the gas-phase oxidative addition Pt(CH2CHCH2)2 + SiHCl3 → PtH(CH2CHCH2)2(SiCl3) was studied in PBE0-D3(BJ)//ωB97X-D3(BJ) (remark: the same calculation in ωB97M-V missed its lab check on activation energies), where its activation enthalpy at 298 K (from separated reactants, singlet path) equals 23.5 kJ/mol.
Mode I cleavage on (100) in CdTe (cadmium telluride) (F4̄3m) (cleavage between adjacent Te and Cd planes spaced 1.64 Å apart) was studied in r²SCAN (remark: may depend on the slab's thickness), where its largest atomic magnetic moment (rigidly separated, far apart) equals 0.45 μB.
Within harmonic transition-state theory on RPBE//rev-vdW-DF2, the reaction CH* → C* + H* on Co/Si-terminated CoSi(100) precovered with 15.4 Si per nm² (cell cross-section 1.17 nm^2) (remark: the surface itself rearranges; the layer rearranges into a higher form than its reference, and a lower one may exist) is found to have a log10 of the backward rate constant in s⁻¹ (300 °C, per site at unit coverages) of 2.0.
Within HSE06 on r²SCAN geometries, an O atom (bonded to 3 Ga; 3.47 Å from the defect) at interstitial H (charge -1; as H on metal; nearest metals In at 1.8 Å, In at 2.0 Å, Ga at 2.8 Å, Ga at 2.8 Å and In at 3.2 Å) in amorphous indium-gallium oxide (1:5 In:Ga) (remark: such values missed their lab check; a learned potential made the glass; usually not the lowest form at this charge; includes a lasting rearrangement of the glass) is found to have a quadrupole coupling C_Q of ¹⁷O of 6.49 MHz.
the water-only wet etch step on an oxidized Hf nitride surface (cluster HfF₃-NH₂, Hf-N bond hydrolyzed) (extra explicit H2O: 3, medium: pure water, reaction: hydrolysis) was studied in LC-ωPBE-D3(BJ)/SMD//B3LYP-D4 (remark: this method missed its lab check; includes the metal's uptake of water; the metal may hold too few waters), where its Gibbs energy of the reactant complex relative to the separated reactants (25 °C) equals -157.4 kJ/mol, its Gibbs energy of the transition state relative to the separated reactants (Hf-N breaks, 25 °C) equals -107.9 kJ/mol and its Gibbs energy of the product complex relative to the separated reactants (25 °C) equals -160.5 kJ/mol.
Ru at the Ir(111)/TaN(0001) coincidence interface with N-terminated WC-type TaN (1.02 nm² of interface per solute atom, surface cell ratio 16:13, relative rotation 13.9°, residual TaN strain 2.7% / 2.7%) was studied in r²SCAN (remark: not checked against measurements; an idealized interface, with no sites tried inside the TaN; the fracture surfaces are metastable), where its free-surface segregation energy from a substitutional site in bulk Ir (negative if bound) (solute on the Ir fracture surface) equals -0.10 eV.
Within GGA-PBEsol, a single W adatom on the Ta(110) surface alloy with 25 at.% Cu in the outermost layer (remark: not checked against measurements; the added element's arrangement is assumed) is found to have a hopping diffusion barrier in the easiest direction of 1.439 eV and a barrier for exchange with a surface atom of 0.439 eV.
The reaction La* + 3 F* + 3 NH3(g) → La vacancy + La(NH2)3(g) + 3 HF(g) at a top La atom (originally bonded to 9 F) on LaF3(0001) (1.33 nm² cell) was studied in rev-vdW-DF2//r²SCAN+rVV10 (remark: r2SCAN+rVV10 missed its lab check on which materials etch), where its overall reaction energy per atom removed equals 9.99 eV.
the aqueous species Bi(HSO₄)(H₂O)₇²⁺ (dodecahedral, singlet, ligand bound by 1 sulfuryl O, protonated at sulfuryl O; ligand, in any protonation state: sulfate) was studied in B3LYP-D4/C-PCM with no outer waters, where its bond length from Bi to the ligand's sulfuryl O equals 2.483 Å, its shortest bond length from Bi to water equals 2.465 Å and its longest bond length from Bi to water equals 2.634 Å.
Within HSE, Ca on Ge's site in cristobalite-like GeSe2 (I-42d) (with the pure elements as reservoirs) (remark: not checked against measurements) is found to have a formation energy with Fermi level in mid gap of -1.13 eV, a most stable charge with Fermi level in mid gap of 0.00 e, a formation energy with Fermi level at valence band top (charge 0) of -1.13 eV and a formation energy with Fermi level at valence band top (charge -2) of 1.40 eV.
Within transition-state theory with Eckart tunneling on PW6B95-D3(BJ)//ωB97X-D3(BJ), the protolytic elimination of H₂ from SiH₂Cl₂ + CH₃CH₂OH to form SiHCl₂OCH₂CH₃ in the gas phase (remark: the same calculation in ωB97M-V missed its lab check on rates) is found to have a log10 of the rate constant in cm³ molecule⁻¹ s⁻¹ (100 °C, high-pressure limit) of -29.1, a log10 of the rate constant in cm³ molecule⁻¹ s⁻¹ (200 °C, high-pressure limit) of -26.2, a log10 of the rate constant in cm³ molecule⁻¹ s⁻¹ (300 °C, high-pressure limit) of -24.3 and a log10 of the rate constant in cm³ molecule⁻¹ s⁻¹ (400 °C, high-pressure limit) of -22.9.
Within r²SCAN+rVV10//rev-vdW-DF2, the reaction Co(EtCp)2* → Co(EtCp)* + (EtCp)* on Si-terminated CoSi2(111) precovered with 4.7 I per nm² (1.49 nm² cell) (remark: the same calculation in rev-vdW-DF2 missed its lab check on clean surfaces' barriers; DFT didn't follow the whole path) is found to have an energy of the transition state relative to the gas-phase reactant of 0.70 eV.